DFT results

MACE-MPA-0 (machine-learned potential) predicts that SnGe$_{7}$Si$_{4}$ [P1, #1] (ε$_{biax}$ = -1.6% in the (001) plane) has a softest optical mode frequency at q = 0 (negative if unstable) of 71.05 cm⁻¹.

MACE-MPA-0 (machine-learned potential) predicts that Y$_{2}$PdGe [Amm2, #38] has a softest optical mode frequency at q = 0 (negative if unstable) of 93.18 cm⁻¹.

hybrid DFT (HSE06) gives VCo3Al2 [P4/mmm] (on the lattice of VCo3Ga2) a softest optical mode frequency at q = 0 (negative if unstable) of 124.3 cm⁻¹.

hybrid DFT (HSE06) predicts that LiBiF$_{6}$ [P312, #149] has a softest optical mode frequency at q = 0 (negative if unstable) of 109.7 cm⁻¹.

DFT (LDA) predicts that L12 Ni$_{3}$Si (uniaxial strain ∥ [110]: +2%) has a softest optical mode frequency at q = 0 (negative if unstable) of 199.5 cm⁻¹.

DFT-PBEsol gives ZrIrCu [Cmcm] (at 10 GPa) a softest optical mode frequency at q = 0 (negative if unstable) of 95.05 cm⁻¹.

DFT (r2SCAN) gives ordered Hg$_{0.5}$Mg$_{0.5}$Se [Pmc2$_{1}$, #26] ((001)-plane biaxial strain: +3.6%, cell clamped out of plane) a softest optical mode frequency at q = 0 (negative if unstable) of 23.51 cm⁻¹.

PET-OMat-S (machine-learned potential) predicts that Ir3Sn2Pb [R32] has a softest optical mode frequency at q = 0 (negative if unstable) of 55.66 cm⁻¹.